{"formula": "methylated amorphous SiO2 with 2.8 Si-CH3/nm² and 1.4 OH/nm² (model of SiOCH)", "case": "reaction O-H* + Ni(dmap)2 → O-Ni(dmap)* + Hdmap (Ni(dmap)2 = bis(1-dimethylamino-2-propoxo)nickel), 1.45 nm² of surface per supercell", "xc": "r2SCAN+rVV10", "remark": "one patch of a glass that a learned potential made; the slab may have a lower form", "partial charge of the reacting H atom at the transition state from Bader analysis [e]": 0.64, "partial charge of the reacting Ni atom at the transition state from Bader analysis [e]": 1.15, "partial charge of the reacting N atom at the transition state from Bader analysis [e]": -1.05}
{"formula": "a-HfO2 slab with 6.7 surface OH per nm²", "case": "trimethylgallium adsorbed on a full inhibitor layer of aniline (bound by aniline + OH* → C6H6N* + H2O; 4.2 per nm²), 1.19 nm² of surface per supercell", "xc": "optB88-vdW//r2SCAN+rVV10", "remark": "not checked against measurements; one patch of a glass that a learned potential made", "E_ads of the molecule (negative = bound) [eV]": -0.64}
{"formula": "hydroxylated hexagonal La2O3(0001) slab with a surface OH concentration of 10.0 nm⁻²", "case": "HfCl4 adsorbed on a full inhibitor layer of butanethiol (bound by BuSH + OH* → C4H9S* + H2O; 5.8 per nm²), less one molecule per cell,, 1.20 nm² of surface per supercell", "xc": "rev-vdW-DF2//r2SCAN+rVV10", "remark": "not checked against measurements; the slab has a lower form; the surface has many forms, and lower ones may exist", "E_ads of the molecule (negative = bound) [eV]": -0.49}
{"formula": "W (110), bare", "case": "reaction Hf(MeCp)2Me2 → C14H19Hf* + H* (by C-H scission; Hf(MeCp)2Me2 = dimethylbis(methylcyclopentadienyl)hafnium) at a full inhibitor layer of acetic acid (bound by AcOH → C2H3O2* + ½ H2; 7.4 per nm²), less one molecule per cell,, 1.48 nm² of surface per supercell", "xc": "optB88-vdW//r2SCAN+rVV10", "remark": "not checked against measurements; its electronic state is in doubt", "activation barrier relative to the adsorbed state [eV]": 2.72}
{"formula": "OH-terminated wz-CoO(0001), 5.7 bridge-bonded OH per nm², a model for cobalt's native oxide", "case": "reaction RuCpEt(CO)2 → Ru(C5H5)Et(CO)* + CO (RuCpEt(CO)2 = dicarbonyl(cyclopentadienyl)(ethyl)ruthenium), 1.40 nm² surface unit cell, gas-phase pressure of 10 Pa", "xc": "transition-state theory on rev-vdW-DF2//r2SCAN+rVV10", "remark": "this method missed its lab check on sticking probabilities; a higher saddle may lie on the way; this method nearly closes the oxide's gap; with estimated vibrations", "log10 of the surface reaction rate constant relative to the adsorbed state, k in s⁻¹, T = 250 °C": -2.5}
{"formula": "clean TiN(100)", "case": "reaction SiH3(NSi2H6) → SiH3* + NSi2H6* at a full inhibitor layer of aniline (bound by aniline → C6H6N* + ½ H2; 4.5 per nm²), less one molecule per cell,, 1.78 nm² of surface per supercell", "xc": "rev-vdW-DF2//r2SCAN+rVV10", "remark": "not checked against measurements", "ΔE_rxn (separated reactants → adsorbed products) [eV]": -0.72}
{"formula": "(2×1)-reconstructed Si0.5Ge0.5(100) with each dimer atom capped by one H", "case": "RuO4 adsorbed, 1.22 nm² of surface per supercell", "xc": "transition-state theory on optB88-vdW//r2SCAN+rVV10", "remark": "not checked against measurements; a lower, reacted state exists; one random arrangement of the alloy", "Arrhenius E_a for molecular desorption at 250 °C [eV]": 0.40, "log10(k_des/s⁻¹) for molecular desorption at 150 °C": 10.3, "log10(k_des/s⁻¹) for molecular desorption at 250 °C": 11.2, "log10(k_des/s⁻¹) for molecular desorption at 350 °C": 11.8, "log10(k_des/s⁻¹) for molecular desorption at 450 °C": 12.2}
{"formula": "hydroxylated m-ZrO2(-111), bridging OH coverage 4.5 nm⁻²", "case": "reaction [C4H9S]* + MoO2Cl2 → Cl* + [C4H9S]MoO2Cl* at a full inhibitor layer of butanethiol (bound by BuSH + OH* → C4H9S* + H2O; 3.0 per nm²), 1.33 nm² of surface per supercell", "xc": "r2SCAN+rVV10", "remark": "not checked against measurements", "reaction energy from the separated reactants to the separated products [eV]": 0.10}
{"formula": "β-Si3N4(0001) with 6.0 OH and 6.0 NH per nm², carrying the product of O-H* + Ru(PhEt)(Et-chd) → O-Ru(PhEt)(Et-chd·H)*", "case": "reaction Ru(PhEt)(Et-chd·H)* + H2 → RuH(PhEt)(Et-chd·H)* + H* (with that H on an atom that held the fragment), 1.50 nm² surface unit cell, gas-phase pressure of 10 Pa", "xc": "transition-state theory on ωB97M-V//r2SCAN+rVV10", "remark": "not checked against measurements; a by-product's leaving isn't counted; a lower path may exist; a product has no bond to the surface, and might desorb; other bonds change too; the product can fall back, so it assumes a further step that takes 1 s; the slab has a lower form; with estimated vibrations", "log₁₀ of the net reaction rate per surface site (s⁻¹) at 150 °C, side reactions ignored": -7.9, "log₁₀ of the net reaction rate per surface site (s⁻¹) at 250 °C, side reactions ignored": -5.8, "log₁₀ of the net reaction rate per surface site (s⁻¹) at 350 °C, side reactions ignored": -5.2, "log₁₀ of the net reaction rate per surface site (s⁻¹) at 450 °C, side reactions ignored": -6.0}
{"formula": "a-Al2O3 slab with 7.2 surface OH per nm²", "case": "WOCl4 adsorbed on a full inhibitor layer of aniline (bound by aniline + OH* → C6H6N* + H2O; 4.5 per nm²), 1.11 nm² of surface per supercell", "xc": "rev-vdW-DF2//r2SCAN+rVV10", "remark": "not checked against measurements; one patch of a glass that a learned potential made; the slab has a lower form", "E_ads of the molecule (negative = bound) [eV]": -0.47}
{"formula": "bare Cu(111)", "case": "reaction [C4H11O3Si]* + HfCp(NMe2)3 → NMe2* + [C4H11O3Si]Hf(C5H5)(NMe2)2* (HfCp(NMe2)3 = (cyclopentadienyl)tris(dimethylamido)hafnium) at a full inhibitor layer of butyltrihydroxysilane (bound by Si(nBu)(OH)3 → SiC4H11O3* + ½ H2; 5.4 per nm²), 1.48 nm² cell, gas at 10 Pa", "xc": "transition-state theory on r2SCAN+rVV10", "remark": "not checked against measurements; a surface atom is drawn up, over an unknown barrier; an inhibitor lifts off the surface, over an unknown barrier; from a constrained structure, not a true saddle; the reference layer relaxed to a lower form; with estimated vibrations", "log10(A / s⁻¹) for the reaction from the adsorbed state at 250 °C": 12.7, "log10 of the surface reaction rate constant relative to the adsorbed state, k in s⁻¹, T = 250 °C": -29.0}
{"formula": "bare NiSi(010) surface, indexed in Pnma with b as the shortest axis", "case": "MoCl5 adsorbed on a full inhibitor layer of butanethiol (bound by BuSH → C4H9S* + H*; 4.4 per nm²), 1.13 nm² surface unit cell, gas-phase pressure of 10 Pa", "xc": "transition-state theory on r2SCAN+rVV10", "remark": "not checked against measurements; each molecule is taken to wait as the bound ion; the adsorbed precursor is ionized, so this holds only at about one per cell; the slab has a lower form; with estimated vibrations", "log10 of the equilibrium site occupancy (fraction of sites) by the intact molecule at 400 °C, neglecting reactions": -1.4}
{"formula": "Si(100)-(2×1) with one Si–NH2 and one Si–H per dimer and all Si–NH2 sites along the same edge of the row", "case": "reaction N-H* + Hf(MeCp)2Me(OMe) → N-Hf(MeCp)2Me* + MeOH (Hf(MeCp)2Me(OMe) = methoxo(methyl)bis(methylcyclopentadienyl)hafnium), 1.18 nm² surface unit cell, gas-phase pressure of 10 Pa", "xc": "transition-state theory on rev-vdW-DF2//r2SCAN+rVV10", "remark": "this method missed its lab check on sticking probabilities; a lower path may exist; crowded by its periodic images; with estimated vibrations", "log₁₀ of the net reaction rate per surface site (s⁻¹) at 150 °C, side reactions ignored": -8.8, "log₁₀ of the net reaction rate per surface site (s⁻¹) at 250 °C, side reactions ignored": -7.9, "log₁₀ of the net reaction rate per surface site (s⁻¹) at 350 °C, side reactions ignored": -7.3, "log₁₀ of the net reaction rate per surface site (s⁻¹) at 450 °C, side reactions ignored": -6.8}
{"formula": "disordered RuO2 layer on Ru(0001), with 3.8 OH per nm² (a model of ruthenium's native oxide)", "case": "reaction Ru(EtCp)2 → C14H17Ru* + H* (by C-H scission; Ru(EtCp)2 = bis(ethylcyclopentadienyl)ruthenium) at a full inhibitor layer of bis(dimethylamino)dimethylsilane (bound by SiMe2(NMe2)2 + H* → SiC4H12N* + C2H7N; 1.9 per nm²), 1.57 nm² of surface per supercell", "xc": "r2SCAN+rVV10", "remark": "an unconfirmed saddle; one patch of a glass that a learned potential made", "partial charge of the reacting Ru atom at the transition state from Bader analysis [e]": 1.27, "partial charge of the reacting O atom at the transition state from Bader analysis [e]": -1.05, "partial charge of the reacting C atom at the transition state from Bader analysis [e]": -0.20, "partial charge of the reacting H atom at the transition state from Bader analysis [e]": 0.52}
{"formula": "Cu2O(100) with 5.6 bridging OH per nm² (a model of copper's native oxide), carrying the product of O-H* + Ru(EtCp)(NC4H4) → O-Ru(EtCp)* + pyrrole", "case": "reaction Ru(EtCp)* + H2 → RuH(EtCp)* + H* (with that H on an atom that held the fragment), 1.43 nm² cell, gas at 10 Pa", "xc": "transition-state theory on r2SCAN+rVV10", "remark": "not checked against measurements; a lower path may exist; the precursor's own reaction is doubtful; the product can fall back, so it assumes a further step that takes 1 s; with estimated vibrations", "log₁₀ of the net reaction rate per surface site (s⁻¹) at 150 °C, side reactions ignored": -18.2, "log₁₀ of the net reaction rate per surface site (s⁻¹) at 250 °C, side reactions ignored": -16.7, "log₁₀ of the net reaction rate per surface site (s⁻¹) at 350 °C, side reactions ignored": -15.7, "log₁₀ of the net reaction rate per surface site (s⁻¹) at 450 °C, side reactions ignored": -14.9}
{"formula": "amorphous MoO3 with 4.1 OH/nm² (model of the native oxide on Mo)", "case": "bis(ethylcyclopentadienyl)ruthenium adsorbed on a full inhibitor layer of bis(dimethylamino)dimethylsilane (bound by SiMe2(NMe2)2 + H* → SiC4H12N* + C2H7N; 2.0 per nm²), 1.46 nm² of surface per supercell", "xc": "optB88-vdW//r2SCAN+rVV10", "remark": "not checked against measurements; one patch of a glass that a learned potential made", "E_ads of the molecule (negative = bound) [eV]": -1.00}
{"formula": "hydroxylated wurtzite ZnO(0001), with 5.6 bridging OH per nm²", "case": "MoF6 adsorbed, 1.08 nm² cell, gas at 10 Pa", "xc": "transition-state theory on ωB97M-V//r2SCAN+rVV10", "remark": "not checked against measurements; includes a rearrangement of the surface; the polar slab has an unscreened field", "log10 of the equilibrium site occupancy (fraction of sites) by the intact molecule at 250 °C, neglecting reactions": 0.0}
{"formula": "Mo (110), bare", "case": "MoCl5 adsorbed on a full inhibitor layer of octylphosphonic acid (bound by OctPO3H2 → PC8H18O3* + ½ H2; 5.9 per nm²), 1.54 nm² of surface per supercell", "xc": "rev-vdW-DF2//r2SCAN+rVV10", "remark": "not checked against measurements; the adsorbed precursor is ionized, so this holds only at about one per cell", "E_ads of the molecule (negative = bound) [eV]": -1.05}
{"formula": "a-Si2N2O with NH2, OH and NH surface densities of 1.7, 3.4 and 3.4 nm⁻²", "case": "bis(ethylbenzene)molybdenum adsorbed, 1.18 nm² of surface per supercell", "xc": "transition-state theory on r2SCAN+rVV10", "remark": "not checked against measurements; one patch of a glass that a learned potential made; the slab has a lower form", "Arrhenius E_a for molecular desorption at 250 °C [eV]": 0.84, "log₁₀ of the Arrhenius prefactor for desorption of the intact molecule, in s⁻¹, at 250 °C": 18.0, "log10(k_des/s⁻¹) for molecular desorption at 150 °C": 7.9, "log10(k_des/s⁻¹) for molecular desorption at 250 °C": 9.9, "log10(k_des/s⁻¹) for molecular desorption at 350 °C": 11.2, "log10(k_des/s⁻¹) for molecular desorption at 450 °C": 12.1}
{"formula": "Ta (110), bare", "case": "reaction SiMe3(NMe2) → SiMe3* + NMe2* (SiMe3(NMe2) = (dimethylamino)trimethylsilane), 1.23 nm² of surface per supercell", "xc": "RPBE//r2SCAN+rVV10", "remark": "r2SCAN+rVV10 missed its lab check on barriers; a higher saddle may lie on the way; an unconfirmed saddle", "activation barrier relative to the adsorbed state [eV]": 0.85, "ΔE_TS (vs. separated reactants) [eV]": 1.23}
{"formula": "bare β-Mo2N(001)", "case": "MoO2Cl2 adsorbed, 1.44 nm² surface unit cell, gas-phase pressure of 10 Pa", "xc": "transition-state theory on rev-vdW-DF2//r2SCAN+rVV10", "remark": "not checked against measurements; its electronic state is in doubt; r2SCAN+rVV10's magnetism here may be an artefact; the slab has a lower form", "log10 of the equilibrium site occupancy (fraction of sites) by the intact molecule at 250 °C, neglecting reactions": 0.0}
{"formula": "amorphous InGaZnO4 with 6.9 OH per nm²", "case": "reaction O-H* + MoF6 → O-MoF5* + HF (with that O pulled off the surface in the product's settled form), 1.16 nm² cell, gas at 10 Pa", "xc": "transition-state theory on r2SCAN+rVV10", "remark": "this method missed its lab check on sticking probabilities; a lower, reacted state exists; includes a rearrangement of the surface; one patch of a glass that a learned potential made; other bonds change too; the slab has a lower form; with estimated vibrations", "log₁₀ of the net reaction rate per surface site (s⁻¹) at 150 °C, side reactions ignored": -2.8, "log₁₀ of the net reaction rate per surface site (s⁻¹) at 250 °C, side reactions ignored": 0.9, "log₁₀ of the net reaction rate per surface site (s⁻¹) at 350 °C, side reactions ignored": 3.1, "log₁₀ of the net reaction rate per surface site (s⁻¹) at 450 °C, side reactions ignored": 4.0}